Computed values

r2SCAN+rVV10 predicts that the reaction C10H23OSi* + H* → C10H24OSi at a full inhibitor layer of (dimethylamino)dimethyl(octyl)silane (bound by SiMe2(nOct)(NMe2) + H* → SiC10H23* + C2H7N; 2.7 per nm²) on amorphous Al2O3 with 7.2 OH per nm² (1.11 nm² cell) (remark: crowded by its periodic images; one patch of a glass that a learned potential made; the slab has a lower form) has an atoms-in-molecules (AIM) charge of the reacting Al atom at the transition state of 2.60 e and an atoms-in-molecules (AIM) charge of the reacting H atom at the transition state of 0.62 e.